Task: estimate the DD-PBE0 on HSE06 geometries result for a lead substitutional on magnesium (Pb<sub>Mg</sub>) in MgO (magnesium monoxide) (charge +1, spin 1/2, about Oh symmetry, nucleus: Mg with 6 O at 2.06 to 2.16 Å, 3.06 Å from the atom with the most spin, mean of 12 alike).
Answer: ²⁵Mg quadrupolar coupling constant C<sub>Q</sub> 2.38 MHz and site spin magnetisation (Voronoi-cell integration) -0.002 electrons

Q: What does DD-PBE0 on HSE06 geometries give for the complex formed by a magnesium substitutional on aluminum and a carbon substitutional on aluminum (Mg<sub>Al</sub>–C<sub>Al</sub>) in sapphire (aluminum(III) oxide) (charge +3, spin 3/2, about C1 symmetry, nucleus: Mg with 6 O at 1.94 to 2.11 Å, part of the defect, 3.57 Å from the atom with the most spin) (remark: the ground state is unsure)?
A: The ²⁵Mg quadrupolar coupling constant C<sub>Q</sub> is 10.7 MHz and the site spin magnetisation (Voronoi-cell integration) is 0.000 electrons.